First-principles data

rev-vdW-DF2 run on amorphous SiO2 with 4.1 OH per nm², band of the antisymmetric Si-O stretch of O bonded to two Si (one mode per cell) at the reacting site after the step O-H* + Si2Cl6 → O-Si(SiCl3)Cl2* + HCl (SiCl3 = trichlorosilyl), 1.5 nm² cell (remark: such values missed their lab check in r2SCAN+rVV10; one small patch, and a learned potential made the glass; the product may have lower forms) finished: harmonic vibrational frequency = 1103 cm⁻¹